Calculated properties

We ran mBEEF on WPt (space group No. 51) and found that its DOS near E_F (about ±0.2 eV) is 0.609 states/eV per atom and its average Fermi velocity is 4.205 10⁵ m/s.
When TaPt₂ (space group No. 63) (+1.5% uniaxial strain along [100]) is calculated with r²SCAN (remark: without LO-TO splitting), the ω_max(Γ) is 174 cm-1.
When InGa3P3Sb (space group P3m1) is calculated with r2SCAN+rVV10, the V/N is 23.4 Å3/atom.
We ran LDA (VWN) on Ca3CdO4 (space group Pmmm) (remark: doubtful) and found that its m_h* (harmonic average over directions) is 1.064 m_e.